First-principles data

compound, system, method, remark, result
"SiO2(101) (α-cristobalite, single SiOH: 4.9 nm⁻²)", "C atom (bonded to H, O and 2 C) of intact adsorbed AlMe2(OiPr), 0.61 nm⁻² coverage", PBEsol ΔSCF on r²SCAN+rVV10 geometries, "its lab check passed, but had no case like this", C 1s XPS peak position on a binding-energy scale zeroed at the adsorbate-free surface's vacuum level and calibrated with one measured line 291.81 eV
hydroxylated α-Al2O3 (0001) facet with bridge-bonded OH at a surface concentration of 15.3/nm², "C atom (in C4H12NSi; bonded to 3 H and C; one of 3 alike) of the adsorbed product of the step O-H* + SiH2(NHtBu)2 → O-SiH2(NHtBu)* + tBuNH2, 0.73 nm⁻² coverage", HSE06 ΔSCF on r²SCAN+rVV10 geometries, "its lab check passed, but had no case like this; the product may have lower forms", C 1s XPS peak position on a binding-energy scale zeroed at the adsorbate-free surface's vacuum level and calibrated with one measured line 289.49 eV
β-Si3N4(0001) with 6.0 NH2 and 6.0 NH per nm², "C atom (bonded to 3 H and C; one of 8 alike) of intact adsorbed Hf(OiPr)4, coverage 0.67 per nm²", HSE06 ΔSCF on r²SCAN+rVV10 geometries, "its lab check passed, but had no case like this", C 1s XPS peak position on a binding-energy scale zeroed at the adsorbate-free surface's vacuum level and calibrated with one measured line 289.19 eV
clean Ru(0001), "C atom (bonded to 3 H and N; one of 8 alike) of intact adsorbed Ti(NMe2)4, 0.99 nm⁻² coverage", RPBE ΔSCF on r²SCAN+rVV10 geometries, "its lab check passed, but had no case like this", "C 1s BE (vs. EF, one-point calibration to experiment) 285.36 eV"
bare amorphous InGaZnO4, "C atom (in C4H10Al; bonded to 2 H, C and Al; C-C 1.54 Å, C-Al 1.99 Å) of reacted AlEt3 (split into C4H10Al (on O) and C2H5 (on Ga)), coverage 0.86 per nm²", PBEsol ΔSCF on r²SCAN+rVV10 geometries, "its lab check passed, but had no case like this; one small patch, and a learned potential made the glass; other products may be lower", C 1s XPS peak position on a binding-energy scale zeroed at the adsorbate-free surface's vacuum level and calibrated with one measured line 288.96 eV
clean Si(100)-p(2×2) with buckled dimers, "C atom (in C2H6ClSi; bonded to 3 H and Si; one of 2 alike) of reacted SiMe2Cl2 (split into C2H6ClSi (on Si) and Cl (on Si)), 0.85 nm⁻² coverage", HSE06 ΔSCF on r²SCAN+rVV10 geometries, "its lab check passed, but had no case like this; other products may be lower", C 1s XPS peak position on a binding-energy scale zeroed at the adsorbate-free surface's vacuum level and calibrated with one measured line 289.27 eV
"Mo(110), with half a layer of O in threefold hollows (2×1)", "C atom (in C9H17N2Zr; bonded to H, 2 C and Zr; one of 5 alike) of reacted ZrCp(NMe2)3 (split into C9H17N2Zr (on Mo and O) and C2H6N (on Mo)), coverage 0.89 per nm²", PBEsol ΔSCF on r²SCAN+rVV10 geometries, "its lab check passed, but had no case like this; other products may be lower", "C 1s BE (vs. EF, one-point calibration to experiment) 284.91 eV"
gaseous triethylindium (InEt3), "C atom (bonded to 2 H, C and In; one of 3 alike), isolated gas-phase molecule", r²SCAN ΔSCF on r²SCAN+rVV10 geometries, "its lab check passed, but lacked some of these elements", "C 1s core ionization energy (vacuum-level reference, calibrated using one measured peak) 289.26 eV; C 1s core-level shift with respect to C bound to 4 H atoms in gaseous CH4 -1.58 eV; initial-state contribution to the C 1s core-level shift relative to C bonded to 4 H in gas-phase CH4 0.06 eV; final-state relaxation contribution to the C 1s chemical shift from carbon bonded to 4 hydrogen atoms in the free CH4 molecule -1.64 eV"
clean Ir(111), "C atom (bonded to H and 2 C, and to Ir of the surface; one of 3 alike) of intact adsorbed pyridine, 0.98 nm⁻² coverage", r²SCAN ΔSCF on r²SCAN+rVV10 geometries, "its lab check passed, but had no case like this", "C 1s BE (vs. EF, one-point calibration to experiment) 284.22 eV"
clean Rh(111), "C atom (bonded to 3 H and N; one of 2 alike) of intact adsorbed HNMe2, 1.01 nm⁻² coverage", r²SCAN ΔSCF on r²SCAN+rVV10 geometries, "its lab check passed, but had no case like this", "C 1s BE (vs. EF, one-point calibration to experiment) 285.58 eV"
clean TiN(100), "C atom (bonded to 3 H and Si; one of 2 alike) of intact adsorbed SiMe2(NMe2)2, 0.86 nm⁻² coverage", r²SCAN ΔSCF on r²SCAN+rVV10 geometries, "its lab check passed, but had no case like this; the hole is probably overscreened in this small cell", "C 1s BE (vs. EF, one-point calibration to experiment) 285.92 eV"
hydroxylated m-HfO2(-111) with terminal and bridging OH coverages of 2.3 and 2.3 nm⁻², "C atom (in C4H12NSi; bonded to 3 H and N; one of 2 alike) of the adsorbed product of the step O-H* + SiMe2(NMe2)2 → O-SiMe2(NMe2)* + HNMe2, 0.76 nm⁻² coverage", r²SCAN ΔSCF on r²SCAN+rVV10 geometries, "its lab check passed, but had no case like this; the product may have lower forms", C 1s XPS peak position on a binding-energy scale zeroed at the adsorbate-free surface's vacuum level and calibrated with one measured line 290.49 eV
Ti3AlC(001)/m-HfO2(001)/Ti3AlC(001) MIM structure, C atom (bonded to 6 Ti at 2.02 to 2.15 Å; 2.0 Å into the electrode from the electrode's outer plane) in a stack, r²SCAN ΔSCF, atoms' shifts narrowly missed their lab check; one small model of the interface; the stack's own moments are left out, "C 1s BE (vs. EF, calibrated to one measured line) 282.00 eV; shift in C 1s binding energy from its average over the electrode's interior carbon atoms 0.02 eV"